BaCaZnSe3 in Cmcm / LDA / electron effective mass: 0.40 m_e
AlGaIn2AsSb3 in No. 8 / PBEsol+D3(BJ) (remark: doubtful: it includes the strain energy of another functional's geometry) / formation energy: -0.05 eV/atom
SnS2 in No. 166, (0001) biaxial strain, ε = +0.8% / rev-vdW-DF2 / energy relative to the unstrained cell: 1.207 meV/atom / mean in-plane stress, positive in tension: 1.025 GPa
TaKF6 in No. 148, lattice fixed to that of TlTaF6 / r2SCAN / calculated smallest direct gap: 7.224 eV